Calculated properties

1. Y5Sb4S (Immm): r2SCAN+rVV10 avg. Bader charge (Y) 1.74 e, avg. Bader charge (Sb) -1.78 e, avg. Bader charge (S) -1.58 e